{"formula": "AuCu2Sn", "sg": "Fm-3m, cubic", "case": "cell parameters taken from Cu2CoSn", "xc": "PBEsol", "density of states within about 0.2 eV of the Fermi level [states/eV per atom]": 0.201, "mean Fermi velocity [10⁵ m/s]": 12.78}
{"formula": "Cr2PtSe2Te4", "sg": "P3m1, trigonal", "xc": "revPBE", "density of states within about 0.2 eV of the Fermi level [states/eV per atom]": 0.415, "spin polarisation near the Fermi level [%]": 38.86, "largest spin moment on one atom [μB]": 2.696}
{"formula": "TiHfCN", "sg": "P4/mmm", "xc": "AM05", "density of states within about 0.2 eV of the Fermi level [states/eV per atom]": 0.276, "mean Fermi velocity [10⁵ m/s]": 7.017}
{"formula": "Ba2HfTe4", "sg": "I4/mmm, tetragonal", "xc": "PW91", "remark": "doubtful", "density of states within about 0.2 eV of the Fermi level [states/eV per atom]": 0.070}
{"formula": "bcc Ta", "xc": "LDA", "density of states within about 0.2 eV of the Fermi level [states/eV per atom]": 1.369, "mean Fermi velocity [10⁵ m/s]": 5.914}
{"formula": "Pb2NbSnO6", "sg": "Pmm2", "xc": "PBE", "density of states within about 0.2 eV of the Fermi level [states/eV per atom]": 0.252}
{"formula": "ordered W0.5Mo0.5N", "sg": "P-3m1, trigonal", "case": "-1% equibiaxial strain in (0001)", "xc": "PBEsol", "density of states within about 0.2 eV of the Fermi level [states/eV per atom]": 0.431, "mean Fermi velocity [10⁵ m/s]": 7.524, "energy relative to the unstrained cell [meV/atom]": 4.612, "mean in-plane stress, positive in tension [GPa]": -7.438}
{"formula": "ordered Zr0.25Ti0.75N", "sg": "Cmmm, orthorhombic", "xc": "LDA", "density of states within about 0.2 eV of the Fermi level [states/eV per atom]": 0.405}
{"formula": "BaCs2S4Zr", "sg": "P-3m1, trigonal", "case": "at 2 gigapascals", "xc": "PW91", "density of states within about 0.2 eV of the Fermi level [states/eV per atom]": 0.912}
{"formula": "Mn3Sn2V3", "sg": "Pm, monoclinic", "xc": "r2SCAN", "remark": "doubtful", "density of states within about 0.2 eV of the Fermi level [states/eV per atom]": 0.680, "spin polarisation near the Fermi level [%]": 9.95, "largest spin moment on one atom [μB]": 2.959}
{"formula": "PtTe4V", "sg": "P2/m, monoclinic", "case": "-0.75% [001] uniaxial strain", "xc": "LDA", "density of states within about 0.2 eV of the Fermi level [states/eV per atom]": 0.665, "spin polarisation near the Fermi level [%]": 54.29, "largest spin moment on one atom [μB]": 1.621}
{"formula": "CoFePdRu", "sg": "Pmmm, orthorhombic", "xc": "PBEsol", "density of states within about 0.2 eV of the Fermi level [states/eV per atom]": 1.278, "mean Fermi velocity [10⁵ m/s]": 2.923, "spin polarisation near the Fermi level [%]": 11.87, "largest spin moment on one atom [μB]": 2.441}
{"formula": "TiVGe2", "sg": "Pmm2", "case": "+0.75% shear strain between [001] and [010]", "xc": "revPBE", "density of states within about 0.2 eV of the Fermi level [states/eV per atom]": 0.665, "mean Fermi velocity [10⁵ m/s]": 3.937}
{"formula": "γ-HTi", "sg": "P42/mmc, tetragonal", "case": "+1.2% equibiaxial strain in (001)", "xc": "TPSS", "density of states within about 0.2 eV of the Fermi level [states/eV per atom]": 0.546, "mean Fermi velocity [10⁵ m/s]": 2.631}
{"formula": "AuInNiPd", "sg": "P3m1, trigonal", "xc": "LDA", "remark": "doubtful", "density of states within about 0.2 eV of the Fermi level [states/eV per atom]": 0.837, "mean Fermi velocity [10⁵ m/s]": 3.344}
{"formula": "MoN", "sg": "P63/mmc, hexagonal", "case": "-0.8% equibiaxial strain in (10-10)", "xc": "r2SCAN", "density of states within about 0.2 eV of the Fermi level [states/eV per atom]": 0.362}
{"formula": "LaPt5", "sg": "P6/mmm", "xc": "PBE", "remark": "doubtful", "density of states within about 0.2 eV of the Fermi level [states/eV per atom]": 0.631}
{"formula": "D023 Al3Hf", "xc": "r2SCAN+rVV10", "density of states within about 0.2 eV of the Fermi level [states/eV per atom]": 0.272}
{"formula": "LaAu3GeAl", "sg": "P2/m", "xc": "PBEsol", "density of states within about 0.2 eV of the Fermi level [states/eV per atom]": 0.396}
{"formula": "GeHgSTe", "sg": "P4/mmm, tetragonal", "xc": "PBE", "density of states within about 0.2 eV of the Fermi level [states/eV per atom]": 0.260, "mean Fermi velocity [10⁵ m/s]": 7.059}
{"formula": "ordered Hf0.5Zr0.5N", "sg": "P4/mmm, tetragonal", "case": "-2% equibiaxial strain in (001)", "xc": "r2SCAN", "density of states within about 0.2 eV of the Fermi level [states/eV per atom]": 0.290, "mean Fermi velocity [10⁵ m/s]": 10.56}
{"formula": "CuPt2Ti", "sg": "P4/mmm, tetragonal", "case": "at 16 gigapascals", "xc": "LDA", "density of states within about 0.2 eV of the Fermi level [states/eV per atom]": 0.967, "mean Fermi velocity [10⁵ m/s]": 2.500}
{"formula": "AuCu3Sn4", "sg": "P2/m", "case": "+0.5% biaxial strain in the (001) plane", "xc": "WC", "density of states within about 0.2 eV of the Fermi level [states/eV per atom]": 0.323}
{"formula": "LaNi2SiSn", "sg": "I4mm, tetragonal", "case": "cell parameters taken from LaNi2SnGe", "xc": "PBE", "density of states within about 0.2 eV of the Fermi level [states/eV per atom]": 0.783}